| formula | symmetry | theory | result |
|---|---|---|---|
| AgNiF5 | C2/c | r²SCAN+U and HSE06 | strongest infrared line 535 cm-1; strongest infrared line's intensity 425 km/mol; total infrared intensity 1290 km/mol; highest polar longitudinal frequency 619 cm-1 |
| Y5Si4 | Pnma | r²SCAN | rms displacement along one axis at 0 K (Y) 0.040 Å; rms displacement along one axis at 0 K (Si) 0.053 Å |